r2SCAN run on In3Au2La in C2/m, (001) slab (remark: perhaps lowered by a distortion) finished: surface formation energy = 0.9 J m⁻²
r2SCAN run on Ru16CrBi7O48 in P-31m finished: average volume per atom = 12 Å^3/atom